[LDA] Hg2PCl2 [C2/m], Ag substituting for Hg (next to 1 Cl and 1 P), 1 in 12 (remark: doubtful: it includes the strain energy of another functional's geometry): energy of substitution = 1.07 eV
[PBEsol] ScAl2Si [I-4m2]: bulk modulus B = 97 GPa
[PBEsol] YFe2Ge2 [I4/mmm], Ru substituting for Fe, 1 in 10 (remark: doubtful): unit cell dimension a = 3.974 Å, lattice constant c = 9.933 Å, average nearest-neighbor distance at the 4-coordinate dopant site = 2.388 Å, atomic volume change ΔΩ/Ω0 = 1.373 %
[r²SCAN+SOC] hexagonal ordered Hf0.25Zr0.75N [P-6m2]: electronic DOS in a window of about ±0.4 eV centered on the Fermi energy = 0.254 states/eV per atom
[r2SCAN] tetragonal cobalt iron silicide Co2FeSi [P4/mmm], point defect Mn(Fe), 1 in 8: electronic DOS in a window of about ±0.4 eV centered on the Fermi energy = 0.290 states/eV per atom, near-EF spin polarization = 12.62 %, total spin moment per cell = 46.07 μB, largest on-site spin moment = 3.383 μB
[PBEsol] orthorhombic Zr3SiN(100) [Cmcm], 5.1 Å film: γ_surf = 2.41 J m⁻²
[r2SCAN] orthorhombic ordered Al2Zr0.5Ti0.5O5 [Amm2], point defect V(Al) (q = 0) (site 2 of 2), 48-atom cell: computed HOMO-LUMO energy gap ΔEHL = 0.877 eV
[HSE06] hexagonal yttrium gallium antimonide Y10Ga3Sb3 [P-62m], point defect H(i) (q = 0), 32-atom cell, from the pure elements (remark: doubtful: it includes the strain energy of another functional's geometry): formation energy = -0.79 eV
[r²SCAN+D3(BJ)] CaC12 [P6/mmm], sheet, 2 layers: electronic DOS in a window of about ±0.2 eV centered on the Fermi energy = 0.184 states/eV per atom
[r2SCAN] VN [I41md], (110) surface, 7.5 Å film: γ_surf = 3.30 J m⁻²
[HSE06] Si8C5Ge3 [Cm], As substituting for Ge (site 1 of 3), 1 in 6: electronic DOS in a window of about ±0.4 eV centered on the Fermi energy = 0.101 states/eV per atom
[HSE06+D3] AlGa3S4F4 [P3m1]: mixing energy relative to GaSF and AlSF in the P3m1 structure = 0.270 meV per atom
[LDA] Pb2SnS3 [Immm], (100) surface, 4.1 Å film: electron affinity χ = 3.32 eV
[PET-MAD-S 1.6 (machine-learned potential)] monoclinic Ba4PoI4(001) [C2/m], 10.4 Å film: γ_surf = 0.18 J m⁻²
[LDA] monoclinic ordered Mg0.125Cd0.375Zn0.5O [Pm], point defect Hg(Cd) (site 3 of 3), 1 in 6: computed HOMO-LUMO energy gap ΔEHL = 0.135 eV
[HSE06] trigonal rubidium scandium mercury bromide RbScHgBr6(11-20) [P312], 3.5 Å film: electron affinity χ = 3.27 eV